{"compound": "LiCsTeBrCl5", "space_group": "P1, #1", "method": "LDA", "energy of mixing from CsLiTeCl6 and CsLiTeBr6 in the P312 structure [meV/atom]": -2.650}